Calculated properties

| compound | space group | method | DMFT bandgap E_g in the PM phase [eV] | maximum root-mean-square z component of the instantaneous local moment in DMFT [Bohr magnetons] | largest PM-state long-lived site magnetic moment along one axis calculated with DMFT [Bohr magnetons] |
|---|---|---|---|---|---|
| Fe7Co2 | P-3m1 | r2SCAN+DMFT at 600 K with a fixed double counting, paramagnetic | 0.0 | 2.48 | 2.07 |